First-principles data

the gas-phase silylation MoO2Br2 + Si2H6 → MoO2(SiH3)Br + SiH3Br
functional: PW6B95-D3(BJ)//ωB97X-D3(BJ)
remark: not checked against measurements; a species has a lower, rearranged form
enthalpy change of the reaction at 298 K: 32.1 kJ mol⁻¹

gas-phase reaction Pb(OMe)4 → PbH(OMe)3 + HCHO
functional: ωB97M-V//PBE0-D3(BJ)
remark: not checked against measurements
reaction enthalpy ΔHr at T = 298 K: 45.9 kJ mol⁻¹
reaction Gibbs free energy at 298 K and 1 bar: 4 kJ mol⁻¹
reaction Gibbs free energy at 500 K and 1 bar: -29 kJ mol⁻¹
reaction Gibbs free energy at 700 K and 1 bar: -62 kJ mol⁻¹

gas-phase reaction WOCl2 → WCl2 + O
functional: rev-vdW-DF2//PBE0-D3(BJ)
remark: not checked against measurements; a ground state's spin is unsure
reaction enthalpy ΔrH at T = 298 K: 797.0 kJ mol⁻¹

the gas-phase reaction MoI4 + H2 → MoHI3 + HI
functional: ωB97M(2)//PBE0-D3(BJ)
remark: not checked against measurements
reaction enthalpy ΔHr at T = 298 K: 133.3 kJ mol⁻¹